Simulation summary

1. Y5ZnTe4 (space group I4/m): r²SCAN bulk modulus 59 GPa
2. CaLa₂Te₄ (space group I-42d, no. 122), (100) face: r²SCAN+rVV10 surface energy σ 0.66 J/m2
3. Ni3Si (space group Pm-3m), (211) surface, no spin: r²SCAN work function φ 4.79 eV
4. FeO₆SbZr (space group P2₁/c, no. 14), (031) face: r²SCAN surface energy σ 1.38 J/m2